{"formula": "Ag32 F1 N15 O16 S8", "sg": "P1", "xc": "r²SCANh", "V/N [Å³ per atom]": 15.3}